formula  space group  case  theory  remark  magnetization M [Bohr magnetons per atom]  measured
Cr2NiScO6  R3, no. 146  -  LAK  not the ground state  0.70  -
CrInTe4  P2/m  -3% uniaxial strain along [010]  DFT (PBEsol)  -  0.00  -
MnCu2SiS3Se  Cm, no. 8  at 5 GPa  hybrid DFT (HSE06)  -  0.62  -
Cu4MnS5  I-4, no. 82  +2% biaxial strain in the (001) plane  BEEF-vdW  doubtful: the smearing may have much effect on the result  0.11  -
Pd3Au4Mn2  C2/m, no. 12  on the lattice of Mn2Au4Cu3  DFT (PBEsol)  -  0.93  -
NiCoFe5Mn  Immm, no. 71  +3% biaxial strain in the (001) plane, other dimensions held  DFT (PBEsol)  -  2.14  -
HfTiVTe6  P3m1  +0.8% biaxial strain in the (0001) plane  r2SCAN+D3(BJ)  -  0.15  -
PtFe2Mn  I-4m2, no. 119  -  DFT (LDA)  not the ground state; doubtful  0.35  -
Pu4SeS3  Pm-3m, no. 221  -  hybrid DFT (HSE06)  -  2.86  -
Co3FeGe  Cmcm, no. 63  at 2 GPa  DFT (PBEsol)  -  1.27  -
CuPdCo4  P-6, no. 174  -0.8% uniaxial strain along [11-20]  TM  -  1.23  -
IrCuCoTi  F-43m, no. 216  -  DFT (PBEsol)  -  0.24  -
MnSrSb2  P4/nmm, no. 129  +0.75% biaxial strain in the (001) plane  HISS  -  0.00  -
VMnInF6  P312, no. 149  -3.6% uniaxial strain along [11-20]  DFT (r2SCAN)  -  0.78  -
Sn2ZnNiU2  P-6m2, no. 187  +2% biaxial strain in the (0001) plane  DFT (r2SCAN)  -  1.06  -
B2 RhFe  Pm-3m, no. 221  -  DFT (r2SCAN)  -  2.20  saturation moment per atom = 1.85 μB (CsCl-type, polycrystal, 52.0 at.% Rh; high-temperature ferromagnetic phase, extrapolated to 0 K, magnetization)
GaFeO4  I41md, no. 109  +1.6% biaxial strain in the (001) plane, other dimensions held  DFT (PBEsol)  -  0.00  -
NaAgMnTe2  Cm  at 1 GPa  DFT (PBEsol)  -  0.00  -
FeCuBr2I2  C2, no. 5  -  DFT (r2SCAN)  -  0.00  -
VCs2F2I4  I4/mmm, no. 139  -  DFT (r2SCAN)  -  0.11  -
RhIrMn3Se8  Cm, no. 8  at 4 GPa  DFT (PBEsol)  not the ground state  0.60  -
CoCr3  Pm-3n, no. 223  on the lattice of Cr3Pd  r2SCAN+SOC  -  0.71  -
Ni7PtCoFe3  Pmmm, no. 47  -1% biaxial strain in the (001) plane  HSE12s  -  1.54  -
Ga8Mn3Hf  P3m1, no. 156  at 6 GPa  DFT (PBEsol)  -  0.75  -
Co2Pt2NiAl  C2/m  +3% uniaxial strain along [001]  DFT (PBEsol)  -  0.63  -
In4V  Im-3m, no. 229  -  mBEEF  -  0.20  -
Cr2Cu2Sr2TeS5  Pm, no. 6  on the lattice of Ba2Cu2Cr2TeS5  SCAN+rVV10  -  0.50  -
MnCO3  P2/c  spins 120° spiral  DFT (LDA)  -  0.00  -
TiMnF6  P-1, no. 2  -3% biaxial strain in the (010) plane  DFT (PBEsol)  -  0.00  -
CuNa2F4  P21/c, no. 14  -  hybrid DFT (HSE06)  -  0.14  -
MoMnAs2  Pmn21, no. 31  spins up-up-down-down  N12  -  0.00  -
AlPt3Mn2  P4mm, no. 99  -  DFT (LDA)  -  1.15  -